Simulation summary

With DD-PBE0 on HSE06 geometries, we obtain for a carbon-vacancy complex in diamond-cubic Ge [Fd-3m, #227] (at the measured lattice, charge -3, spin 1/2, about Cs symmetry, nucleus: Ge with 3 Ge at 2.50 to 2.51 Å, 4.12 Å from the atom with the most spin, mean of 2 alike) (remark: the isotropic part lacks core polarization) an isotropic component of the germanium-73 hyperfine tensor of -11.3 MHz and an anisotropic ⁷³Ge hyperfine coupling constant b (A∥ = a + 2b) of -0.55 MHz.
Calculations on Hg on Ge's site in rutile GeO2 [P42/mnm] (charge +1, spin 1/2, about D2h symmetry, nucleus: Ge with 6 O at 1.83 to 1.91 Å, 3.5 Å from the atom with the most spin, mean of 4 alike) with DFT-HSE06 (remark: the isotropic part lacks core polarization) yield an isotropic component of the germanium-73 hyperfine tensor of 4.76 MHz and an anisotropic ⁷³Ge hyperfine coupling constant b (A∥ = a + 2b) of -0.35 MHz.